Within r2SCAN+D4, Ca4S3Se (space group P4/mmm) (at 0.5 GPa) is found to have a theoretical band-gap energy of 2.63 eV.
InGa3N4 (space group Pmm2) (at 16 GPa) was studied in r²SCAN, where its a-axis lattice constant equals 3.178 Å, its unit-cell parameter b equals 6.408 Å, its c-axis length equals 4.510 Å, its mass density equals 6.870 g/cm3, its average nearest-neighbor distance equals 1.927 Å and its shortest center-to-vertex distance in the Ga coordination polyhedron equals 1.898 Å.
Within SevenNet-l3i5 (machine-learned potential), BaSnO3 (space group Cmcm) is found to have a formation energy from the elements of -2.07 eV atom⁻¹.
LiZrRuAs (space group F-43m) was studied in GGA-PBEsol, where its formation energy from the elements equals -0.63 eV atom⁻¹.
Within r²SCAN, Mn$_{2}$NiPt$_{9}$ (space group P-3m1) (+2.4% biaxial strain in the (0001) plane, other dimensions held) is found to have a magnetic moment per atom of 0.94 Bohr magnetons per atom.
Within HSE, Ag$_{2}$HgSnS$_{2}$Se$_{2}$ (space group Fmm2) is found to have an average electron effective mass of 0.09 m_0.
Mg$_{3}$CdTe$_{4}$ (space group P-43m) (-1% uniaxial strain along [111]) was studied in OFR2, where its strain energy E$_{s}$ equals 0.568 meV/atom and its longitudinal stress in uniaxial tension (+) or compression (−) equals -0.493 GPa.
RuPt (space group P4/mmm) was studied in r²SCAN, where its mass density equals 17.08 g/cm3, its average nearest-neighbor distance equals 2.718 Å, its mean bond length at the Pt site for 12-fold coordination equals 2.730 Å and its mean bond length at the Ru site for 12-fold coordination equals 2.730 Å.
SrZrO$_{2}$S (space group P4mm) was studied in r²SCAN, where its average electron effective mass equals 0.52 m_0.
BaSrTa4O12 (space group P2/m) was studied in GGA-PBEsol, where its bulk elastic modulus equals 130 GPa.
Rh$_{2}$Cu$_{3}$ (space group R-3m) was studied in LAK, where its density of states within about 0.2 eV of the Fermi energy equals 0.838 states/eV per atom, its DOS spin polarization near E$_{F}$ equals -68.73 % and its maximum local spin moment equals 1.083 Bohr magnetons.
Within DFT-LDA, K$_{2}$HfCl$_{2}$I$_{4}$ (space group C2/m) (+2.4% uniaxial strain along [001], other dimensions held) is found to have a theoretical E$_{g}$ (direct) of 2.113 eV.